First-principles data

compound; symmetry; method; volume per atom [A^3/atom]
Cs₂TcI₄Br₂; C2/m, no. 12; r2SCAN+rVV10; 38.9